Calculated properties

[GGA-PBEsol] TiNi3Zn2 (P4/mmm), (110) surface plane, 3.8 Å slab: workfunction = 4.25 eV
[HSE06] BaAuZnIn (R3m), (11-20) surface plane, 11.4 Å slab (remark: doubtful: this k-mesh is coarse for a metal): workfunction = 3.18 eV
[GGA-PBEsol] Ca3Ga2Ge2 (Immm), (010) surface plane, 4.4 Å slab: workfunction = 3.02 eV
[GGA-PBEsol] Mg3Y2Au4 (P-3m1), (11-20) surface, 9.5 Å film: workfunction = 3.72 eV
[HSE06] La3Pt2CuIn3 (P-62m), (10-10) surface plane, 6.7 Å slab: workfunction = 2.61 eV
[r2SCAN+rVV10] Sr3Ni3Ga4 (R3m), (11-20) surface plane, 15.4 Å slab: workfunction = 3.02 eV
[HISS] Hf6InN (R-3), (11-20) surface plane, 12.6 Å slab: workfunction = 3.66 eV
[GGA-PBEsol] Sr3Au2Sn (P4/mmm), (101) surface plane, 10.8 Å slab: workfunction = 3.15 eV
[r²SCAN] Mg3La3PdAu2 (P-62m), (10-10) surface, 6.7 Å film: workfunction = 2.75 eV
[HSE12s] Ba8Ca (I4/mmm), (100) surface, 6.4 Å film: workfunction = 2.34 eV
[GGA-PBEsol] ZrPtPd2 (Cmcm), (001) surface, 4.6 Å film: workfunction = 4.89 eV
[GGA-PBEsol] Ca2Pd2Cu, slab model of the (100) surface, thickness ≈ 7 Å, indices referred to the ordered cell, Ba substituted for the outermost Ca: workfunction = 2.54 eV
[WC] SrLaAu3 (Cmcm), (001) surface, 9.1 Å film: workfunction = 2.69 eV
[LDA] Ti2InN (R-3m), (11-20) surface plane, 9.2 Å slab: workfunction = 3.49 eV
[r2SCAN+D3(BJ)-ATM] NbRuP (Pnma), (001) surface plane, 7.1 Å slab: workfunction = 4.08 eV
[r²SCAN] NbMo, slab model of the (110) surface, ≈9 Å thick, Nb → Ti substitution at the outermost Nb sites: workfunction = 4.36 eV